Simulation summary

When CdBeSe2 (I-42d, tetragonal) is calculated with r²SCAN, the enthalpy of formation is -0.82 eV/atom.
We ran DFT-LDA on SnAs2Te4 (R-3m) and found that its enthalpy of formation is -0.09 eV/atom.
We ran HSE on Mo2RuNi (I4/mmm, tetragonal) (remark: doubtful: it includes the strain energy of another functional's geometry) and found that its enthalpy of formation is 0.05 eV/atom.
When SrAuCuSi2 (I-4m2) is calculated with GGA-PBEsol, the enthalpy of formation is -0.48 eV/atom.
When CaAg2Sn (P4/mmm, tetragonal) is calculated with r²SCAN, the enthalpy of formation is -0.23 eV/atom.
We ran r²SCAN on BaSrSi (F-43m, cubic) and found that its enthalpy of formation is -0.42 eV/atom.
When Hf2Nb2In (I4/mmm, tetragonal) is calculated with GGA-PBEsol, the enthalpy of formation is -0.13 eV/atom.
We ran r²SCAN on Sc4Te5Se (C2) and found that its enthalpy of formation is -1.49 eV/atom.
When alpha-TiCr2 is calculated with DFT-LDA, the enthalpy of formation is -0.12 eV/atom.
When AuSnBi (F-43m, cubic) is calculated with GGA-PBEsol, the enthalpy of formation is -0.09 eV/atom.
We ran r²SCAN on V2Cu5Pd (C222, orthorhombic) (remark: not the ground state) and found that its enthalpy of formation is 0.05 eV/atom.
We ran HSE on NbNi4Al5 (P4/mmm) and found that its enthalpy of formation is -0.67 eV/atom.
We ran HSE06+D3(BJ) on AgSbAsF12 (P1, triclinic) and found that its enthalpy of formation is -1.97 eV/atom.
When Al4NAs2P (R3m, rhombohedral) is calculated with PET-OMat-S (machine-learned potential), the enthalpy of formation is -0.47 eV/atom.
When VRh (P2/m) is calculated with GGA-PBEsol, the enthalpy of formation is -0.40 eV/atom.
When Mg2ZrS2O2 (Cm, monoclinic) is calculated with DFT-LDA, the enthalpy of formation is -2.23 eV/atom.
When MoSi5C6 (P3m1, trigonal) is calculated with MS-PBEl, the enthalpy of formation is -0.05 eV/atom.
When CaAl2Ga4 (I4/mmm, tetragonal) is calculated with r2SCAN+SOC, the enthalpy of formation is -0.15 eV/atom.
We ran GGA-PBEsol on ordered Cd0.4Mg0.6S0.2Se0.8 (R3m, rhombohedral) and found that its enthalpy of formation is -0.97 eV/atom.
We ran vdW-DF2 on Mg3PCl3 (Pm, monoclinic) and found that its enthalpy of formation is -1.66 eV/atom.
We ran HSE on KNa4CuO2Se (P4/mmm, tetragonal) and found that its enthalpy of formation is -1.16 eV/atom.
When MgYIr2In2 (P-3m1, trigonal) is calculated with HSE, the enthalpy of formation is -0.50 eV/atom.
We ran HSE on Y2Co3RuP4 (C222, orthorhombic) and found that its enthalpy of formation is -1.05 eV/atom.
When LaAu4 (I4/mmm) is calculated with HSE, the enthalpy of formation is -0.58 eV/atom.
We ran MACE-MPA-0 (machine-learned potential) on ordered Hf0.5Zr0.5Ag (P4mm, tetragonal) (remark: doubtful: it relaxed to a cell whose proportions differ from the given one's by over 8%) and found that its enthalpy of formation is -0.13 eV/atom.
When Nb2PbC (P63/mmc, hexagonal) is calculated with r²SCAN, the enthalpy of formation is -0.39 eV/atom.
We ran GGA-PBEsol on MgCdZnTe3 (Imm2, orthorhombic) and found that its enthalpy of formation is -0.52 eV/atom.
When Cs2PbClI4Br (I4mm) is calculated with PET-OMat-S (machine-learned potential) (remark: doubtful: it relaxed to a cell whose proportions differ from the given one's by over 8%), the enthalpy of formation is -1.11 eV/atom.
When Lu2Rh3Ge (R-3m, rhombohedral) is calculated with HSE (remark: doubtful: it includes the strain energy of another functional's geometry), the enthalpy of formation is -1.09 eV/atom.
When TaSi2 (Cmcm) is calculated with GGA-PBEsol, the enthalpy of formation is -0.36 eV/atom. Experimentally, TaSi2 (P6222) has a formation enthalpy of -119.3 kJ/mol (298 K).
When HgPbS (P3m1, trigonal) is calculated with GGA-PBEsol, the enthalpy of formation is -0.23 eV/atom.
When RhCu2Ga (P4/mmm, tetragonal) is calculated with OFR2, the enthalpy of formation is -0.31 eV/atom.